| crystal | system | method | remark | quadrupole coupling C_Q of ¹⁷O [MHz] |
|---|---|---|---|---|
| amorphous InGaZnO4 (cooled at 3 K/ps) | O atom (bonded to 1 In, 1 Ga and 2 Zn; to 1 In and 3 Zn without the defect; 2.91 Å from the defect) at an O vacancy holding one H (charge -1; as H on metal; the missing O was bonded to 2 In, 1 Ga and 1 Zn; nearest metals In at 1.3 Å, In at 2.1 Å, Ga at 2.3 Å, Zn at 2.7 Å and Ga at 3.4 Å) | LAK on r2SCAN geometries | such values missed their lab check; a learned potential made the glass; metals trap two of the electrons, and in HSE06 such forms are almost never as stable as charge +1 | 2.40 |